DFT results

Pd2GaSb in Pmn21, (100) surface, 7.5 Å film
functional: PBEsol
calculated band gap: 0.00 eV

Si₄GeCSn₂ in No. 8
functional: PBE
calculated band gap: 0.00 eV